Simulation summary

CoAgBr2 (R3m); SevenNet-l3i5 (machine-learned potential); E_form: -0.04 eV/atom
HfSiO4 (hafnium silicate) (P-3m1, #164), pressure: 2 GPa; PBE; unit-cell edge length a: 5.501 Å; c-axis lattice parameter: 10.17 Å; calculated density: 3.372 g/cc; mean nearest-neighbour distance: 1.739 Å; shortest Si nearest-neighbour distance: 1.618 Å; maximum distance from Si to its first-shell neighbors: 1.659 Å [experiment: HfSiO4 (phase not stated) at ambient pressure: density = 6.97 g/cm³]